Calculated properties

formula; system; functional; result
gaseous WO(OMe); name: methoxooxotungsten; ωB97X-D3(BJ); "center-to-ligand d_min(W–O) 1.703 Å; max. central atom-ligand distance d(W-O) 1.889 Å; O–W–O angle 147 degrees"
gaseous W(OiPr)6; -; PBE0-D3(BJ); "shortest W–O bond distance between the central atom and a ligand 1.878 Å; longest W–O coordination distance at the W center 1.917 Å; partial charge on the central W from IAO population analysis 2.01 e; net Bader charge on the W center 3.23 e"
gaseous W(OMe)6; -; PBE0-D3(BJ); "shortest W–O bond distance between the central atom and a ligand 1.887 Å; longest W–O coordination distance at the W center 1.906 Å; partial charge on the central W from IAO population analysis 2.02 e; net Bader charge on the W center 3.21 e"
gaseous WO2(OEt)2⁺; doublet, cation of: diethoxodioxotungsten; ωB97X-D3(BJ); "center-to-ligand d_min(W–O) 1.679 Å; max. central atom-ligand distance d(W-O) 1.867 Å; smallest ∠(O–W–O) 102 degrees; max. bond angle O-W-O 111 degrees"
gaseous WO(OMe)2; name: dimethoxooxotungsten; ωB97X-D3(BJ); "center-to-ligand d_min(W–O) 1.688 Å; max. central atom-ligand distance d(W-O) 1.841 Å; smallest ∠(O–W–O) 117 degrees; max. bond angle O-W-O 126 degrees"
gaseous WO2(OiPr)2⁻; doublet, anion of: diisopropoxodioxotungsten; ωB97X-D3(BJ); "center-to-ligand d_min(W–O) 1.744 Å; max. central atom-ligand distance d(W-O) 1.979 Å; smallest ∠(O–W–O) 85 degrees; max. bond angle O-W-O 115 degrees"
gaseous WOCl4(OMe2); -; PBE0-D3(BJ); "shortest W–O bond distance between the central atom and a ligand 1.664 Å; longest W–O coordination distance at the W center 2.441 Å; W-Cl internuclear separation (center-ligand) 2.299 Å; partial charge on the central W from IAO population analysis 1.55 e; net Bader charge on the W center 2.73 e"